Simulation summary

At the B3LYP-D4/C-PCM level, the initial intermediate in aqueous-phase Ga–As bond breaking by H3PO4 in the Ga(OH)2(H2O)–AsH2 cluster model of GaAs (6 further explicit waters, etchant at 1 mol/L, a path on which the metal first binds the new group; at this point: with the bond whole and a new group other than water on the metal) shows a distance between the central Ga and the leaving As of 2.417 angstrom.
According to B3LYP-D4/C-PCM, the third transition state (TS3) in the mechanism by which H3PO4 breaks the Ga–As bond of Ga(OH)2(H2O)-AsH2 (a cluster representing GaAs) in water (4 further explicit waters, etchant at 1 mol/L, a path on which the metal first binds the new group; at this point: Ga-As breaks) has a distance between the central Ga and the leaving As of 3.248 angstrom and a modulus of the imaginary frequency ωi of 36 1/cm.
According to B3LYP-D4/C-PCM, the intermediate state in Ga-As bond cleavage by OH⁻(aq) in GaAs represented by the cluster Ga(OH)2(H2O)-AsH2 (2 further explicit waters, etchant at 1 mol/L, hydrolysis; at this point: with the bond broken and no new group other than water on the metal) has a distance between the central Ga and the leaving As of 3.978 angstrom.
At the B3LYP-D4/C-PCM level, the first transition state in the aqueous cleavage of the Ga-As bond of Ga(OH)2(H2O)-AsH2 (a cluster model of GaAs) by acid hydrolysis with H3O⁺ (3 further explicit waters, etchant at 1 mol/L, hydrolysis; at this point: H transfer) shows a distance between the central Ga and the leaving As of 2.425 angstrom and a modulus of the imaginary frequency ωi of 980 1/cm.
At the B3LYP-D4/C-PCM level, the second transition state in the aqueous cleavage of the Ga-As bond of Ga(OH)2(H2O)-AsH2 (a cluster model of GaAs) by water (1 further explicit water, in pure water, hydrolysis; at this point: Ga-O forms and Ga-As breaks) shows a distance between the central Ga and the leaving As of 2.799 angstrom, a modulus of the imaginary frequency ωi of 74 1/cm, a forming Ga–O bond distance of 2.092 angstrom and an angle of the bond being formed to the leaving-group bond of 78 °.
According to B3LYP-D4/C-PCM, the first transition state in the aqueous cleavage of the Ga-As bond of GaCl2(H2O)-AsH2 (a cluster model of GaAs) by HF (3 further explicit waters, etchant at 1 mol/L, a path on which the metal first binds the new group; at this point: Ga-F forms and H transfer) has a distance between the central Ga and the leaving As of 2.438 angstrom, a modulus of the imaginary frequency ωi of 133 1/cm, a forming Ga–F bond distance of 2.215 angstrom and an angle of the bond being formed to the leaving-group bond of 92 °.
According to B3LYP-D4/C-PCM, the intermediate in the aqueous cleavage of the Ga-As bond of Ga(OH)2(H2O)-AsH2 (a cluster model of GaAs) by acid hydrolysis with H3O⁺ (4 further explicit waters, etchant at 1 mol/L, hydrolysis; at this point: with the bond whole and no new group other than water on the metal) has a distance between the central Ga and the leaving As of 2.724 angstrom.
According to B3LYP-D4/C-PCM, the second transition state in the aqueous cleavage of the Ga-As bond of Ga(OH)2(H2O)-AsH2 (a cluster model of GaAs) by H3PO4 (3 further explicit waters, etchant at 1 mol/L, a path on which the metal first binds the new group; at this point: 2 H transfers) has a distance between the central Ga and the leaving As of 2.431 angstrom and a modulus of the imaginary frequency ωi of 1058 1/cm.